Q: What does HSE give for tetragonal VCoGe2 (P4/nmm, no. 129) (-1% biaxial strain in the (001) plane)?
A: The near-Fermi-level density of states (DOS, window half-width ≈ 0.2 eV) is 0.407 states/eV per atom, the strain energy E_s is 2.583 meV per atom and the average in-plane normal stress (+ tensile, − compressive) is -3.432 GPa.

Q: What does GGA-PBEsol give for trigonal LiHf2Cl6 (P-31m, no. 162)?
A: The near-Fermi-level density of states (DOS, window half-width ≈ 0.2 eV) is 0.757 states/eV per atom.

Task: estimate the HSEsol result for Mo2WGe2 (P4/mbm).
Answer: near-Fermi-level density of states (DOS, window half-width ≈ 0.2 eV) 0.508 states/eV per atom

Q: What does rMS-RPBEl give for tetragonal Au2PbSb (P4/mmm, no. 123)?
A: The near-Fermi-level density of states (DOS, window half-width ≈ 0.2 eV) is 0.438 states/eV per atom and the Fermi velocity averaged over the Fermi surface is 11.36 10⁵ m/s.

Q: What does HSE give for rhombohedral Cu3Se2 (R32, no. 155) (at 4 GPa)?
A: The near-Fermi-level density of states (DOS, window half-width ≈ 0.2 eV) is 0.507 states/eV per atom.

Q: What does r²SCAN give for cubic GaPbBi2 (Fm-3m, no. 225) (on the lattice of GaSnBi2) (remark: doubtful)?
A: The near-Fermi-level density of states (DOS, window half-width ≈ 0.2 eV) is 0.620 states/eV per atom and the Fermi velocity averaged over the Fermi surface is 9.870 10⁵ m/s.

Task: estimate the r2SCAN-L result for Re2GaC (C2/m).
Answer: near-Fermi-level density of states (DOS, window half-width ≈ 0.2 eV) 0.547 states/eV per atom

Task: estimate the GGA-PBEsol result for BaVSSe2 (Amm2) (no spin) (remark: doubtful: the average over energy may be far from the value at the Fermi level itself, and can even change the other way).
Answer: near-Fermi-level density of states (DOS, window half-width ≈ 0.2 eV) 0.891 states/eV per atom

Task: estimate the r2SCAN-L result for tetragonal FeNi (P4/mmm, no. 123) (on the lattice of FePt).
Answer: near-Fermi-level density of states (DOS, window half-width ≈ 0.2 eV) 0.913 states/eV per atom, Fermi velocity averaged over the Fermi surface 3.831 10⁵ m/s, spin polarisation near the Fermi level -62.60 % and largest local magnetic moment (spin contribution) 2.999 μB
Experimentally, unstrained Fe0.5Ni0.5 (alloy, Fm-3m) has an ordered moment of 2.54 μB (single crystal, for Fe, 300 K, disordered, neutron scattering).

Task: estimate the BLYP result for Ti3Rh2Cu (P-3m1).
Answer: near-Fermi-level density of states (DOS, window half-width ≈ 0.2 eV) 1.128 states/eV per atom

Task: estimate the GGA-PBEsol result for tetragonal IrTi7 (I4/mmm, no. 139).
Answer: near-Fermi-level density of states (DOS, window half-width ≈ 0.2 eV) 1.707 states/eV per atom and structural energy difference relative to the Fm-3m form -122.8 meV per atom

Task: estimate the LDA result for AgInSe2 (P3m1) (remark: doubtful: the average over energy may be far from the value at the Fermi level itself, and can even change the other way).
Answer: near-Fermi-level density of states (DOS, window half-width ≈ 0.2 eV) 0.192 states/eV per atom

Q: What does SCAN give for tetragonal VCu (P4/mmm, no. 123)?
A: The near-Fermi-level density of states (DOS, window half-width ≈ 0.2 eV) is 1.116 states/eV per atom and the Fermi velocity averaged over the Fermi surface is 3.832 10⁵ m/s.

Task: estimate the GGA-PBEsol result for trigonal CoNiW2P4 (P-3m1, no. 164) (at 1.5 GPa).
Answer: near-Fermi-level density of states (DOS, window half-width ≈ 0.2 eV) 0.316 states/eV per atom

Q: What does MS1 give for hexagonal AlB2 (P6/mmm, no. 191) (+1% uniaxial strain along [1-100])?
A: The near-Fermi-level density of states (DOS, window half-width ≈ 0.2 eV) is 0.128 states/eV per atom, the strain energy E_s is 1.419 meV per atom and the uniaxial stress (+ tensile, − compressive) is 4.890 GPa.

Q: What does r2SCAN+D3(BJ) give for rhombohedral Sn2PSe2 (R-3m, no. 166) (+1.6% uniaxial strain along [11-20])?
A: The near-Fermi-level density of states (DOS, window half-width ≈ 0.2 eV) is 0.219 states/eV per atom, the strain energy E_s is 1.935 meV per atom and the uniaxial stress (+ tensile, − compressive) is 1.519 GPa.

Q: What does HSE give for rock salt ScSb?
A: The near-Fermi-level density of states (DOS, window half-width ≈ 0.2 eV) is 0.116 states/eV per atom, the arithmetic mean of the Voigt and Reuss shear moduli is 42.76 GPa, the Hill Young's modulus E_H is 107.1 GPa, the single-crystal elastic constant C11 is 163.5 GPa, the single-crystal elastic constant C12 is 26.48 GPa and the single-crystal elastic constant C44 is 30.89 GPa.

Q: What does r²SCAN give for tetragonal La4Ag3Au (P4/mmm, no. 123)?
A: The near-Fermi-level density of states (DOS, window half-width ≈ 0.2 eV) is 0.886 states/eV per atom.

Q: What does r²SCAN give for cubic TiNb4Mo (F-43m, no. 216)?
A: The near-Fermi-level density of states (DOS, window half-width ≈ 0.2 eV) is 1.026 states/eV per atom, the arithmetic mean of the Voigt and Reuss shear moduli is 46.65 GPa, the Hill Young's modulus E_H is 128.3 GPa, the single-crystal elastic constant C11 is 240.5 GPa, the single-crystal elastic constant C12 is 136.0 GPa and the single-crystal elastic constant C44 is 43.24 GPa.

Q: What does rVV10 give for rhombohedral NbS2 (R-3m, no. 166) (-3% uniaxial strain along [11-20], other dimensions held)?
A: The near-Fermi-level density of states (DOS, window half-width ≈ 0.2 eV) is 0.598 states/eV per atom, the Fermi velocity averaged over the Fermi surface is 4.351 10⁵ m/s, the strain energy E_s is 8.247 meV per atom and the uniaxial stress (+ tensile, − compressive) is -4.607 GPa.

Task: estimate the r²SCAN result for tetragonal FeTa2Ga2 (P4/mbm, no. 127).
Answer: near-Fermi-level density of states (DOS, window half-width ≈ 0.2 eV) 0.432 states/eV per atom, spin polarisation near the Fermi level -6.05 % and largest local magnetic moment (spin contribution) 2.679 μB

Q: What does GGA-PBEsol give for tetragonal HfRhNiZn (I-4m2, no. 119)?
A: The near-Fermi-level density of states (DOS, window half-width ≈ 0.2 eV) is 0.346 states/eV per atom and the Fermi velocity averaged over the Fermi surface is 5.747 10⁵ m/s.

Task: estimate the HSE result for CaLaY2Te4 (P2/m) (+1.6% uniaxial strain along [001], other dimensions held).
Answer: near-Fermi-level density of states (DOS, window half-width ≈ 0.2 eV) 0.455 states/eV per atom

Q: What does HSE give for U2Pt2Sn (P4/mbm)?
A: The near-Fermi-level density of states (DOS, window half-width ≈ 0.2 eV) is 0.439 states/eV per atom, the spin polarisation near the Fermi level is 11.83 % and the largest local magnetic moment (spin contribution) is 1.965 μB.

Q: What does GGA-PBEsol give for NaCl-type NpN?
A: The near-Fermi-level density of states (DOS, window half-width ≈ 0.2 eV) is 1.974 states/eV per atom, the Fermi velocity averaged over the Fermi surface is 1.687 10⁵ m/s, the spin polarisation near the Fermi level is 70.28 %, the arithmetic mean of the Voigt and Reuss shear moduli is 87.85 GPa, the Hill Young's modulus E_H is 230.1 GPa and the single-crystal elastic constant C11 is 396.1 GPa.

Task: estimate the GGA-PBEsol result for tetragonal CuSnSb2 (I-42d, no. 122) (-0.75% biaxial strain in the (001) plane).
Answer: near-Fermi-level density of states (DOS, window half-width ≈ 0.2 eV) 0.508 states/eV per atom, strain energy E_s 0.334 meV per atom and average in-plane normal stress (+ tensile, − compressive) -0.244 GPa

Task: estimate the r2SCAN+SOC result for BeCo2Si (P4/mmm).
Answer: near-Fermi-level density of states (DOS, window half-width ≈ 0.2 eV) 0.388 states/eV per atom

Q: What does HSE give for tetragonal Ta5Mo3 (P4/mmm, no. 123)?
A: The near-Fermi-level density of states (DOS, window half-width ≈ 0.2 eV) is 0.796 states/eV per atom.

Task: estimate the HSE result for tetragonal LaPtPb2Si (I4mm, no. 107) (+2.4% uniaxial strain along [110], other dimensions held).
Answer: near-Fermi-level density of states (DOS, window half-width ≈ 0.2 eV) 0.267 states/eV per atom

Task: estimate the GGA-PBEsol result for tetragonal CdZn4O5 (I4/mmm, no. 139).
Answer: near-Fermi-level density of states (DOS, window half-width ≈ 0.2 eV) 0.020 states/eV per atom

Q: What does r2SCAN+rVV10 give for rhombohedral Sn2Te3 (R-3m, no. 166)?
A: The near-Fermi-level density of states (DOS, window half-width ≈ 0.2 eV) is 0.483 states/eV per atom.

Task: estimate the HISS result for hexagonal Hf6SnBi2 (P-62m, no. 189) (+3% uniaxial strain along [0001], other dimensions held).
Answer: near-Fermi-level density of states (DOS, window half-width ≈ 0.2 eV) 0.296 states/eV per atom